Formula; Case; Method; Remark; e²Qq/h (¹⁴N) [MHz]; net spin within the atom's Voronoi cell [electrons]
2H-AlN; potassium incorporated on the aluminum sublattice, charge +1, spin 3/2, about C3v symmetry, nucleus: N with 4 Al at 1.86 to 1.90 Å, 2.77 Å from the atom with the most spin, mean of 6 alike; r²SCAN on HSE06 geometries; "a state with opposed spins is lower; the ground state is unsure"; -0.07; 0.051